- Sr2HfNbSe6 in P4/mmm: r²SCAN heat of formation -1.46 eV atom⁻¹
- MgYPd in P-62m: MS1 heat of formation -0.74 eV atom⁻¹
- intermetallic Hg9Li in Pmmm, No. 47: r²SCAN heat of formation -0.07 eV atom⁻¹
- hafnium titanium palladium antimonide HfTi2Pd4Sb4 in Ama2, No. 40: PET-OMat-S (machine-learned potential) heat of formation -0.59 eV atom⁻¹
- Sn5Ge3Si4 in P3m1, No. 156: MACE-MPA-0 (machine-learned potential) heat of formation 0.10 eV atom⁻¹
- intermetallic WCo3Al2 in P4/mmm, No. 123: RPA@r2SCAN heat of formation -0.28 eV atom⁻¹
- intermetallic Sc4RhAu2Ga in R-3m, No. 166: r2SCAN+rVV10 heat of formation -0.85 eV atom⁻¹
- CuInSnTe4 in I-4: DFT-LDA (remark: doubtful: it includes the strain energy of another functional's geometry) heat of formation -0.09 eV atom⁻¹
- intermetallic CaYLi2Sn2 in P-3m1, No. 164: r2SCAN+SOC (remark: doubtful: it includes the strain energy of another functional's geometry) heat of formation -0.70 eV atom⁻¹
- manganese boride MnB2 in Pmmn, No. 59: RPA@PBEsol (remark: doubtful: it includes the strain energy of another functional's geometry) heat of formation -0.30 eV atom⁻¹; vs experimental value: MnB2 (P6/mmm): formation enthalpy -94.14 kJ/mol (298 K)
- intermetallic ScCdGa in P-6m2, No. 187: DFT-LDA heat of formation -0.46 eV atom⁻¹
- intermetallic IrCu5 in P4/mmm, No. 123: GGA-PBEsol heat of formation 0.09 eV atom⁻¹
- Ti2CrSi6 in C222: TPSS (remark: doubtful: it includes the strain energy of another functional's geometry) heat of formation -0.53 eV atom⁻¹
- Ga3AlP2As2 in Cm, No. 8: DFT-LDA heat of formation -0.41 eV atom⁻¹
- Cu2HPS4 in P1, No. 1: HSE (remark: doubtful: it includes the strain energy of another functional's geometry) heat of formation -0.29 eV atom⁻¹
- Sc3CoCu2Al3 in P-62m: MS-B86bl heat of formation -0.47 eV atom⁻¹